DFT results

Calculations on the reaction C6H15Si* + H2O → C6H16OSi + H* at a full inhibitor layer of butyl(dimethylamino)dimethylsilane (bound by SiMe2(nBu)(NMe2) + H* → SiC6H15* + C2H7N; 2.5 per nm²) on amorphous HfO<sub>2</sub> with 6.7 OH per 100 Å² of surface (1.19 nm² of surface per supercell) with ωB97M-V//r2SCAN+rVV10 (remark: r2SCAN+rVV10 missed its lab check on layers' densities and losses; one patch of a glass that a learned potential made; other bonds change too) yield an overall reaction energy, separated reactants to separated products of 1.29 eV and an E<sub>des</sub> of the gaseous product of 1.45 eV.

With rev-vdW-DF2//r2SCAN+rVV10, we obtain for the reaction Ru(EtCp)(dmpd) → C14H19Ru* + H* (by C-H scission; Ru(EtCp)(dmpd) = (2,4-dimethylpentadienyl)(ethylcyclopentadienyl)ruthenium) at a full inhibitor layer of ethanol (bound by EtOH → C2H5O* + ½ H2; 5.7 per nm²) on clean (0001) facet of Ru (1.57 nm² of surface per supercell) (remark: not checked against measurements; the inhibitors move aside, over an unknown barrier) an energy of the adsorbed products relative to the separated reactants of 0.94 eV.

With transition-state theory on r2SCAN+rVV10, we obtain for GaCl3 adsorbed on a full inhibitor layer of aniline (bound by aniline → C6H6N* + ½ H2; 4.5 per nm²), less one molecule per cell, on TiN (100), bare (1.78 nm² slab cell, gas phase at 10 Pa) (remark: not checked against measurements; with estimated vibrations) a base-10 logarithm of the equilibrium fractional coverage of the intact adsorbate at 250 °C, without reactions of 0.0.

Calculations on the reaction MoCl5 → MoCl4* + Cl* on W(110), with half a layer of O in threefold hollows (2×1) (1.13 nm² cell, gas at 10 Pa) with transition-state theory on r2SCAN+rVV10 (remark: this method missed its lab check on sticking probabilities; an upper limit; no saddle was found) yield a log10 γ (γ = reaction probability per collision) at 250 °C of 0.0.

With transition-state theory on HSE06-D3(BJ)//r2SCAN+rVV10, we obtain for MoCl5 adsorbed on a full inhibitor layer of (dimethylamino)dimethyl(3,3,3-trifluoropropyl)silane (bound by SiMe2(C2H4CF3)(NMe2) + H* → SiC5H10F3* + C2H7N; 2.1 per nm²), less one molecule per cell, on amorphous SiO<sub>2</sub> with 4.1 OH per 100 Å² of surface (1.45 nm² of surface per supercell) (remark: not checked against measurements; one patch of a glass that a learned potential made; the slab has a lower form; with estimated vibrations) an activation energy for molecular desorption from the Arrhenius equation at 400 °C of 0.96 eV, a log10 k<sub>des</sub> (k<sub>des</sub> in s⁻¹) for desorption of the intact molecule at 250 °C of 8.5, a log10 k<sub>des</sub> (k<sub>des</sub> in s⁻¹) for desorption of the intact molecule at 400 °C of 10.6 and a log10 k<sub>des</sub> (k<sub>des</sub> in s⁻¹) for desorption of the intact molecule at 550 °C of 11.9.

Calculations on HfCl4 adsorbed on a full inhibitor layer of pinacolborane (bound by HBpin → BC6H12O2* + ½ H2; 2.7 per nm²) on clean (111) facet of Cu (1.48 nm² of surface per supercell) with r2SCAN+rVV10 yield a d<sub>min</sub>(Hf_molecule–H_inhibitor) of 3.26 Å, a precursor Hf height above the top non-hydrogen atom of the undisturbed layer of 3.2 Å and a net Bader charge of the adsorbed molecule of -0.03 e.